Si: the Si(001) surface with 3 Si added, structure 8a8bb6 by r²SCAN => energy from the start 0.20 eV